Compound & Space group & Functional & Remark & Bulk modulus B0 [GPa] \\
\hline
Rh₅Ta₃ & Amm2 & DFT-PBEsol & - & 264 \\
BaLi3 & Pmmm & DFT (r2SCAN) & - & 10 \\
ordered Cd₀.₅Hg₀.₂₅Zn₀.₂₅S & P3m1 & DFT-PBEsol & - & 64 \\
Ga₃Fe₂ & P3̄m1 & PET-OMat-S (machine-learned potential) & - & 102 \\
Au₂Pd₄MnMgN₂ & I4/mmm & DFT-PBEsol & not the ground state & 179 \\
AlNaP₂Se₄S₂ & P1 & rVV10 & - & 27 \\
CaYSi2 & Amm2 & PET-OMAD-S (machine-learned potential) & - & 71 \\
SnHf₂Mg & P4/mmm & PET-OMAD-S (machine-learned potential) & - & 88 \\